Computed values

Calculations on In2TeS (Pmn21) (+1.2% uniaxial strain along [001]) with PBEsol yield a lowest zone-center optical phonon frequency (negative if imaginary) of 32.32 cm⁻¹, a direction-averaged lattice contribution to the thermal conductivity at 300 K of 1.714 W m-1 K-1 and an average lattice thermal conductivity of the isotopically pure crystal at 300 K of 1.720 W m-1 K-1.